{"compound": "α-quartz SiO2", "space_group": "P3221", "system": "As on Si's site next to Ga on Si's site, charge -1, spin 1/2, about C1 symmetry, nucleus: As with 4 O at 1.69 to 1.88 Å, part of the defect and with the most spin", "method": "PBEsol on HSE06 geometries", "remark": "this charge is never the stable one; the isotropic part lacks core polarization; in a test radical the isotropic part was over 25% off the all-electron value", "A_iso(⁷⁵As) [MHz]": 3839, "⁷⁵As anisotropic HFCC (A∥ − A_iso)/2 [MHz]": 70.8}
{"compound": "GaAs (gallium monoarsenide)", "system": "gallium–hydrogen complex (Ga_As–H_i), charge 0, spin 1/2, about Cs symmetry, nucleus: As with 4 Ga at 2.44 to 2.47 Å, 3.95 Å from the atom with the most spin, mean of 2 alike", "method": "PBEsol on HSE06 geometries", "remark": "the isotropic part lacks core polarization; in a test radical the isotropic part was over 25% off the all-electron value", "A_iso(⁷⁵As) [MHz]": 23.9, "⁷⁵As anisotropic HFCC (A∥ − A_iso)/2 [MHz]": 13.5}
{"compound": "wurtzite GaN", "space_group": "P63mc", "system": "As on N's site next to Mn on Ga's site, charge -1, spin 5/2, about C3v symmetry, nucleus: As with 3 Ga at 2.25 Å and 1 Mn at 2.35 Å, part of the defect, 2.35 Å from the atom with the most spin", "method": "PBEsol on HSE06 geometries", "remark": "the isotropic part lacks core polarization; in a test radical the isotropic part was over 25% off the all-electron value", "A_iso(⁷⁵As) [MHz]": 46.3, "⁷⁵As anisotropic HFCC (A∥ − A_iso)/2 [MHz]": 1.86}